Simulation summary

Calculations on Zn/V co-substituted wurtzite AlN with cation-site fractions of 8.33% Zn and 4.17% V (zero stress, one Al$_{42}$Zn$_{4}$V$_{2}$N$_{48}$ SQS supercell, best unconstrained minimum-energy path found for switching 48 f.u.) with r2SCAN (remark: not checked against measurements) yield a ferroelectric switching barrier of 84.4 meV per formula unit. With PBEsol, we obtain for Zr-doped Pca21 HfO$_{2}$, 50% of cation sites, with (010)-layered dopants occupying adjacent cation planes in sequence (stress-free Hf$_{16}$Zr$_{16}$O$_{64}$ supercell, uniform polarization switching with interchange of the polar and nonpolar layers) (remark: not checked against measurements; another path to the same state is lower) a ferroelectric switching barrier of 97.8 meV per formula unit. Calculations on polar Pca2₁ ZrO$_{2}$ containing Mn on 3.12% of cation sites together with compensating O-site vacancies on 1.56% of O sites (0 GPa, one Zr$_{31}$MnO$_{63}$ quasirandom supercell, spatially uniform +P to −P switching, cross-plane oxygen motion through Pbcm) with HSE06 on r2SCAN+rVV10 geometries (remark: not checked against measurements) yield a ferroelectric switching barrier of 157.7 meV per formula unit. Calculations on wurtzite Al$_{0.83}$Sc$_{0.17}$N containing 16.7 at.% indium relative to total cations (fully relaxed, one Al$_{32}$Sc$_{8}$In$_{8}$N$_{48}$ SQS, uniform switching through the layered hexagonal (P6_3/mmc) structure) with PBEsol (remark: not checked against measurements) yield a ferroelectric switching barrier of 183.1 meV per formula unit, an energy difference between the reversed and initial states at fixed dopant positions of -0.1 meV per formula unit and a spontaneous polarization P$_{s}$ (half the switched charge along c) of 120.4 μC/cm2. Calculations on polar Pca2₁ Hf$_{0.5}$Zr$_{0.5}$O$_{2}$ containing La on 6.25% of cation sites together with compensating O-site vacancies on 1.56% of O sites (film orientation (001), biaxial strain +2%, one Hf$_{15}$Zr$_{15}$La$_{2}$O$_{63}$ SQS, switching path: uniform, via Pbcm, oxygen through the cation planes) with PBEsol (remark: not checked against measurements) yield a ferroelectric switching barrier of 146.4 meV per formula unit, an energy difference between the reversed and initial states at fixed dopant positions of 6.6 meV per formula unit and a spontaneous polarization P$_{s}$ (half the switched charge along c) of 68.7 μC/cm2. With PBEsol, we obtain for polar Pca2₁ Hf$_{0.5}$Zr$_{0.5}$O$_{2}$ containing Gd on 6.25% of cation sites together with compensating O-site vacancies on 1.56% of O sites (film orientation (001), biaxial strain -2%, one Hf$_{15}$Zr$_{15}$Gd$_{2}$O$_{63}$ SQS, switching path: uniform, via Pbcm, oxygen through the cation planes) (remark: not checked against measurements) a ferroelectric switching barrier of 132.6 meV per formula unit, an energy difference between the reversed and initial states at fixed dopant positions of 2.7 meV per formula unit and a spontaneous polarization P$_{s}$ (half the switched charge along c) of 65.6 μC/cm2. Calculations on polar Pca2₁ ZrO$_{2}$ containing Mg on 3.12% of cation sites together with compensating O-site vacancies on 1.56% of O sites (zero stress, single Zr$_{31}$MgO$_{63}$ SQS, homogeneous polarization switching via the tetragonal phase) with LDA (remark: not checked against measurements) yield a ferroelectric switching barrier of 26.3 meV per formula unit, an energy difference between the reversed and initial states at fixed dopant positions of 7.4 meV per formula unit and a spontaneous polarization P$_{s}$ (half the switched charge along c) of 51.7 μC/cm2. Calculations on polar orthorhombic (Pca21) Hf0.5Zr0.5O2 with Ta on 6.25% of the cation sites and N on 3.12% of the anion sites (stress-free, one quasi-random Hf15Zr15Ta2O62N2 cell, uniform polarization reversal with oxygen crossing the cation planes, through Pbcm) with HSE06 on r2SCAN+rVV10 geometries (remark: not checked against measurements) yield a ferroelectric switching barrier of 178.1 meV per formula unit. With LDA, we obtain for o-ZrO$_{2}$ (Pca2₁, polar) with 3.12% of O sites vacant and uncompensated (σ = 0, Zr$_{32}$O$_{62}$ cell, uniform +P → tetragonal → −P switching) (remark: not checked against measurements) a ferroelectric switching barrier of 42.2 meV per formula unit, an energy difference between the reversed and initial states at fixed dopant positions of 0.3 meV per formula unit and a spontaneous polarization P$_{s}$ (half the switched charge along c) of 58.9 μC/cm2. With LDA, we obtain for Ti-doped polar orthorhombic Hf$_{0.5}$Zr$_{0.5}$O$_{2}$ (Pca2₁) with Ti on 6.25% of cation sites ((001) epitaxial film, -3% biaxial strain, alloy modeled by one Hf$_{15}$Zr$_{15}$Ti$_{2}$O$_{64}$ SQS, polarization reversal of 32 formula units along the lowest path found without constraints) (remark: not checked against measurements; the path passes a structure below both polar states) a ferroelectric switching barrier of 27.7 meV per formula unit. With LDA, we obtain for Mg/Zr co-substituted wurtzite GaN with cation-site fractions of 16.7% Mg and 16.7% Zr (zero stress, one Ga$_{32}$Mg$_{8}$Zr$_{8}$N$_{48}$ SQS supercell, best unconstrained minimum-energy path found for switching 48 f.u.) (remark: not checked against measurements) a ferroelectric switching barrier of 89.1 meV per formula unit. With r2SCAN+rVV10, we obtain for Hf$_{0.5}$Zr$_{0.5}$O$_{2}$:(Gd,Ta) in the polar Pca2₁ phase, on 6.25% and 6.25% of cation sites respectively (zero stress, single Hf$_{14}$Zr$_{14}$Gd$_{2}$Ta$_{2}$O$_{64}$ SQS, homogeneous polarization switching via the tetragonal phase) (remark: not checked against measurements; probably an upper bound) a ferroelectric switching barrier of 50.3 meV per formula unit. Calculations on Ca/Si co-substituted wurtzite AlN with cation-site fractions of 8.33% Ca and 8.33% Si ((0001) epitaxial film, 0% biaxial strain, alloy modeled by one Al$_{40}$Ca$_{4}$Si$_{4}$N$_{48}$ SQS, polarization reversal of 48 formula units along the lowest path found without constraints) with HSE06 on r2SCAN+rVV10 geometries (remark: not checked against measurements) yield a ferroelectric switching barrier of 76.9 meV per formula unit. Calculations on polar o-phase HfO$_{2}$ with Zr replacing 75% of the cations plane by plane, in adjacent cation planes normal to its a axis (σ = 0, Zr$_{24}$Hf$_{8}$O$_{64}$ cell, uniform +P → tetragonal → −P switching) with LDA (remark: not checked against measurements) yield a ferroelectric switching barrier of 47.2 meV per formula unit, an energy difference between the reversed and initial states at fixed dopant positions of 0.1 meV per formula unit and a spontaneous polarization P$_{s}$ (half the switched charge along c) of 56.6 μC/cm2. With r2SCAN+rVV10, we obtain for wurtzite GaN with Mg on 12.5% of the cation sites and Hf on 12.5% of the cation sites (stress-free, one quasi-random Ga36Mg6Hf6N48 cell, lowest unconstrained path found for polarization reversal in 48 formula units) (remark: not checked against measurements) a ferroelectric switching barrier of 89.1 meV per formula unit. With PBEsol, we obtain for the wurtzite polymorph of ZnO (film orientation (0001), biaxial strain -3%, switching path: uniform, via layered hexagonal) (remark: not checked against measurements) a ferroelectric switching barrier of 442.9 meV per formula unit. Calculations on wurtzite GaN with Nd on 16.7% of the cation sites (stress-free, one quasi-random Ga40Nd8N48 cell, uniform polarization reversal through the layered hexagonal structure) with LDA (remark: not checked against measurements) yield a ferroelectric switching barrier of 382.2 meV per formula unit, an energy difference between the reversed and initial states at fixed dopant positions of 7.0 meV per formula unit and a spontaneous polarization P$_{s}$ (half the switched charge along c) of 122.3 μC/cm2. Calculations on polar Pca2₁ ZrO$_{2}$ containing Y on 6.25% of cation sites together with compensating O-site vacancies on 1.56% of O sites (film orientation (001), biaxial strain +2%, one Zr$_{30}$Y$_{2}$O$_{63}$ SQS, switching path: uniform, via Pbcm, oxygen through the cation planes) with r2SCAN+rVV10 (remark: not checked against measurements) yield a ferroelectric switching barrier of 140.0 meV per formula unit, an energy difference between the reversed and initial states at fixed dopant positions of 3.1 meV per formula unit and a spontaneous polarization P$_{s}$ (half the switched charge along c) of 69.3 μC/cm2. With HSE06 on r2SCAN+rVV10 geometries, we obtain for wurtzite AlN with Gd on 4.17% of the cation sites (stress-free, one quasi-random Al46Gd2N48 cell, uniform polarization reversal through the layered hexagonal structure) (remark: not checked against measurements) a ferroelectric switching barrier of 231.9 meV per formula unit. Calculations on polar orthorhombic (Pca21) Hf0.75Zr0.25O2 with uncompensated vacancies on 4.69% of the O sites (stress-free, one quasi-random Hf24Zr8O61 cell, uniform polarization reversal with oxygen crossing the cation planes, through Pbcm) with HSE06 on r2SCAN+rVV10 geometries (remark: not checked against measurements) yield a ferroelectric switching barrier of 168.3 meV per formula unit. Calculations on polar Pca2₁ Hf$_{0.5}$Zr$_{0.5}$O$_{2}$ containing Sb on 6.25% of cation sites together with compensating O-site vacancies on 1.56% of O sites (0 GPa, one Hf$_{15}$Zr$_{15}$Sb$_{2}$O$_{63}$ quasirandom supercell, spatially uniform +P to −P switching, cross-plane oxygen motion through Pbcm) with LDA (remark: not checked against measurements) yield a ferroelectric switching barrier of 143.4 meV per formula unit, an energy difference between the reversed and initial states at fixed dopant positions of 1.0 meV per formula unit and a spontaneous polarization P$_{s}$ (half the switched charge along c) of 68.3 μC/cm2. Calculations on polar Pca2₁ Hf$_{0.5}$Zr$_{0.5}$O$_{2}$ containing Ca on 6.25% of cation sites together with compensating O-site vacancies on 3.12% of O sites (zero stress, one Hf$_{15}$Zr$_{15}$Ca$_{2}$O$_{62}$ SQS supercell, best unconstrained minimum-energy path found for switching 32 f.u.) with HSE06 on r2SCAN+rVV10 geometries (remark: not checked against measurements) yield a ferroelectric switching barrier of 37.7 meV per formula unit. With r2SCAN, we obtain for polar Pca2₁ ZrO$_{2}$ containing Ni on 9.38% of cation sites together with compensating O-site vacancies on 4.69% of O sites (zero stress, single Zr$_{29}$Ni$_{3}$O$_{61}$ SQS, homogeneous polarization switching via the tetragonal phase) (remark: not checked against measurements; probably an upper bound) a ferroelectric switching barrier of 21.7 meV per formula unit. Calculations on polar Pca2₁ HfO$_{2}$ containing Mg on 3.12% of cation sites together with compensating O-site vacancies on 1.56% of O sites (Hf$_{31}$MgO$_{63}$ SQS (one configuration), (001) film strained biaxially by 0%, collective polarization reversal, o-t-o path) with r2SCAN (remark: not checked against measurements; the tetragonal structure is distorted) yield a ferroelectric switching barrier of 70.1 meV per formula unit, an energy difference between the reversed and initial states at fixed dopant positions of 9.4 meV per formula unit and a spontaneous polarization P$_{s}$ (half the switched charge along c) of 48.4 μC/cm2. Calculations on wurtzite Al$_{0.75}$Sc$_{0.25}$N containing 16.7 at.% gallium relative to total cations ((0001)-oriented film at -3% epitaxial strain, biaxial, one Al$_{28}$Sc$_{12}$Ga$_{8}$N$_{48}$ special quasirandom structure, uniform switching through the hexagonal layered (h-BN-type) phase) with PBEsol (remark: not checked against measurements) yield a ferroelectric switching barrier of 531.1 meV per formula unit and an energy difference between the reversed and initial states at fixed dopant positions of 3.8 meV per formula unit. Calculations on polar Pca2₁ Hf$_{0.5}$Zr$_{0.5}$O$_{2}$ containing Ca on 3.12% of cation sites together with compensating O-site vacancies on 1.56% of O sites ((111) epitaxial film, +3% biaxial strain, alloy modeled by one Zr$_{16}$Hf$_{15}$CaO$_{63}$ SQS, polarization reversal of 32 formula units along the lowest path found without constraints) with r2SCAN+rVV10 (remark: not checked against measurements; the saddle is unconfirmed) yield a ferroelectric switching barrier of 6.7 meV per formula unit. Calculations on polar Pca2₁ Hf$_{0.5}$Zr$_{0.5}$O$_{2}$ containing Pb on 6.25% of cation sites together with compensating O-site vacancies on 3.12% of O sites (stress-free cell, one SQS of composition Hf$_{15}$Zr$_{15}$Pb$_{2}$O$_{62}$, uniform +P to -P reversal, polar ↔ spacer layers) with r2SCAN+rVV10 (remark: not checked against measurements) yield a ferroelectric switching barrier of 70.9 meV per formula unit, an energy difference between the reversed and initial states at fixed dopant positions of 57.8 meV per formula unit and a spontaneous polarization P$_{s}$ (half the switched charge along c) of 45.1 μC/cm2. Calculations on wurtzite AlN containing 25 at.% indium relative to total cations (zero stress, one Al$_{36}$In$_{12}$N$_{48}$ SQS supercell, best unconstrained minimum-energy path found for switching 48 f.u.) with r2SCAN (remark: not checked against measurements) yield a ferroelectric switching barrier of 93.6 meV per formula unit. Calculations on ZrO$_{2}$ doped with 12.5% Ta (cation-site basis) in the polar orthorhombic Pca2_1 phase, with 3.12% cation vacancies (cation-site basis) as charge compensation (stress-free cell, one SQS of composition Zr$_{27}$Ta$_{4}$O$_{64}$, uniform +P to -P reversal, polar ↔ spacer layers) with PBEsol (remark: not checked against measurements) yield a ferroelectric switching barrier of 43.3 meV per formula unit, an energy difference between the reversed and initial states at fixed dopant positions of 3.5 meV per formula unit and a spontaneous polarization P$_{s}$ (half the switched charge along c) of 54.2 μC/cm2. With r2SCAN, we obtain for polar orthorhombic HfO$_{2}$ (space group Pca2₁) ((101) film, -2% biaxial strain, lowest-barrier unconstrained switching path found, 32 f.u.) (remark: not checked against measurements; the saddle is unconfirmed; its saddle is one of uniform reversal) a ferroelectric switching barrier of 31.0 meV per formula unit. Calculations on polar orthorhombic (Pca21) HfO2 with Y on 3.12% of the cation sites, Gd on 3.12% of the cation sites and compensating vacancies on 1.56% of the O sites (stress-free, one quasi-random Hf30YGdO63 cell, uniform polarization reversal with the polar and spacer layers swapping roles) with r2SCAN (remark: not checked against measurements; another path to the same state is lower) yield a ferroelectric switching barrier of 68.0 meV per formula unit. With PBEsol, we obtain for HfO$_{2}$:(Al,Nb) in the polar Pca2₁ phase, on 6.25% and 6.25% of cation sites respectively (zero stress, single Hf$_{28}$Al$_{2}$Nb$_{2}$O$_{64}$ SQS, homogeneous polarization switching via the tetragonal phase) (remark: not checked against measurements; the tetragonal structure is distorted) a ferroelectric switching barrier of 50.9 meV per formula unit, an energy difference between the reversed and initial states at fixed dopant positions of 3.5 meV per formula unit and a spontaneous polarization P$_{s}$ (half the switched charge along c) of 50.1 μC/cm2.